Calculated properties

## Ni4GeAs (space group Pmn21)
r2SCAN results
ΔHf: -0.22 eV per atom

## LiNi7Mo8O32 (space group C2)
r2SCAN results
ΔHf: -1.85 eV per atom

## La6Pd3ZnSn2 (space group Amm2)
r2SCAN results
ΔHf: -0.73 eV per atom

## chalcopyrite In0.5Al0.5As
HSE06+D3 results
ΔHf: -0.42 eV per atom